Simulation summary

PtS$_{2}$ (space group P6$_{3}$mc), +0.8% (0001) biaxial strain | r2SCAN+D3(BJ) | lattice constant a 3.565 Å | lattice constant c 10.50 Å | density 7.449 g/cm³ | mean distance to the nearest neighbour 2.391 Å | shortest distance from S to its first shell of neighbours 2.390 Å | longest distance from S to its first shell of neighbours 2.393 Å; vs measured: unstrained PtS2 (hexagonal, P-3m1): density = 7.66 g/cm³ (powder)